Crystal	Space group	Case	Functional	Result
monoclinic AlNbO4	C2/m	+1% biaxial strain in the (001) plane	DFT-LDA	volume 11.7 Å³ per atom
Al4P3Bi	R3m, rhombohedral	-	PET-MAD-S 1.6 (machine-learned potential)	volume 23.0 Å³ per atom
WMoSn	I4/mmm, tetragonal	pressure: 3 GPa	GGA-PBEsol	volume 18.1 Å³ per atom
InSe	C2/m, monoclinic	-	rVV10	lowest optical phonon at the zone centre (negative if imaginary) 35.71 cm⁻¹
ScHf2Pt3	P4/mmm, tetragonal	-	PET-OMAD-S (machine-learned potential)	volume 17.8 Å³ per atom
TiMoCu	P4/nmm	-0.75% biaxial strain in the (100) plane	PET-MAD-S 1.6 (machine-learned potential)	volume 14.4 Å³ per atom
Li3AlGa2O6	C2/m, monoclinic	-	HSE06 hybrid DFT	calculated band gap 6.50 eV
MgLaNi2P2	P-3m1, trigonal	-	r2SCAN meta-GGA	volume 16.0 Å³ per atom
Sr4As2ClBr	P2/m, monoclinic	+2% isotropic strain within the (100) plane	WC	calculated band gap 1.24 eV
ordered Sn0.125Si0.875	R3, rhombohedral	-	GGA-PBEsol	calculated band gap 0.00 eV
InSbTe2Se	P21/m, monoclinic	-	r²SCAN+D3(BJ)	highest zone-centre vibration of the computed cell 215.9 cm⁻¹
YAgSSe	R-3m	-	GGA-PBEsol	bulk modulus 71 GPa